Calculations on Ca2As (I4/mmm, No. 139) with DFT (r2SCAN) yield a ρ_calc of 3.14 g/cm3, a cohesive energy (E_coh) of 3.47 eV atom⁻¹ and a density of states at the Fermi energy of 0.17 per eV per atom.
With DFT (r2SCAN), we obtain for MnCr2O6 (C2/m) a magnetic moment of 0.00 μB/atom.
Calculations on BeF2 (beryllium fluoride) (I-42d, No. 122) with DFT (r2SCAN) yield a ρ_calc of 2.08 g/cm3, a signed distance to the hull of all other phases (positive above) of 7 meV per atom and a cohesive energy (E_coh) of 5.35 eV atom⁻¹. Experiment gives BeF2 (amorphous, vitreous) a density of 2 g/cm³. Experiment gives BeF2 (phase not stated) a cohesive energy of 5.187 eV per atom.
Calculations on K5CoO2Te (P4/mmm) with r²SCAN+rVV10 yield a ρ_calc of 2.71 g/cm3, a signed distance to the hull of all other phases (positive above) of -38 meV per atom and a cohesive energy (E_coh) of 3.24 eV atom⁻¹.
Calculations on AgI (silver iodide) (R3m, No. 160) with r²SCAN+D4 yield a magnetic moment of 0.00 μB/atom.
Calculations on TaHf3O7N (P1, No. 1) with GW (G₀W₀@r²SCAN) yield a calculated energy gap of 4.70 eV.
Calculations on Ca2P2Se6 (R-3, No. 148) with hybrid DFT (HSE06) yield a calculated energy gap of 3.25 eV.
With r²SCAN with spin-orbit coupling, we obtain for GeSbI2 (P3m1, No. 156) a r2SCAN+SOC band gap of 0.25 eV.